Calculated properties

Crystal & Case & Theory & e²qQ/h for ²⁵Mg [MHz] & Spin density integrated over the atom's Voronoi cell [electrons] \\
\hline
periclase (MgO) & Pt_{Mg} defect, charge +1, spin 1/2, about D4h symmetry, nucleus: Mg with 6 O at 2.02 to 2.11 Å, 4.28 Å from the atom with the most spin, mean of 2 alike & PBEsol on HSE06 geometries & -3.86 & 0.013 \\